Calculated properties

1. HfCuSn intermetallic (P6₃mc), under uniaxial strain of -2% in the [11̄00] direction: SCAN+rVV10 DOS within ~0.2 eV of EF 0.361 states/eV per atom
2. Cs (R3̄m): GGA-PBEsol DOS within ~0.2 eV of EF 1.249 states/eV per atom, average band velocity magnitude at EF 5.402 10⁵ m/s, intraband plasma frequency ωp (isotropic average) 3.056 eV, bare in-plane plasma frequency ωp,ab 3.042 eV, unscreened plasma frequency along c 3.083 eV, (ρλ)_avg over directions 29.49 10⁻¹⁶ Ω m²